CoGaAl (space group Pnma); r²SCAN; resistivity times mean free path along worst axis 28.8 ×10⁻¹⁶ Ω m²
Sc3ZrAl8 (space group R3m); r²SCAN; resistivity times mean free path along worst axis 33.5 ×10⁻¹⁶ Ω m²
Pd6Au2BP (space group R-3); r²SCAN; resistivity times mean free path along worst axis 23.2 ×10⁻¹⁶ Ω m²
AgW6Te6 (space group C2/m); r2SCAN+rVV10; resistivity times mean free path along worst axis 222 ×10⁻¹⁶ Ω m²
Ti2NbIr (space group P42/mmc); r²SCAN; resistivity times mean free path along worst axis 14.6 ×10⁻¹⁶ Ω m²
CrMn2Fe (space group P4/mmm); r²SCAN; resistivity times mean free path along worst axis 18.0 ×10⁻¹⁶ Ω m²; spin polarisation of current 94 %
Ag2MnAlTe4 (space group I-4); r2SCAN+rVV10; resistivity times mean free path along worst axis 48.9 ×10⁻¹⁶ Ω m²; spin polarisation of current 100 %
Cs3GaSn4 (space group Pmmn); r²SCAN; resistivity times mean free path along worst axis 586 ×10⁻¹⁶ Ω m²
In4GaBi2 (space group Cmmm); r2SCAN+rVV10; resistivity times mean free path along worst axis 13.8 ×10⁻¹⁶ Ω m²
La2Au2Al (space group C2/m); r²SCAN; resistivity times mean free path along worst axis 25.9 ×10⁻¹⁶ Ω m²; spin polarisation of current 4 %
Ba2Ag4InGe3 (space group P-4m2); r²SCAN; resistivity times mean free path along worst axis 25.3 ×10⁻¹⁶ Ω m²
Au2GeBi (space group R3m); r²SCAN; resistivity times mean free path along worst axis 10.6 ×10⁻¹⁶ Ω m²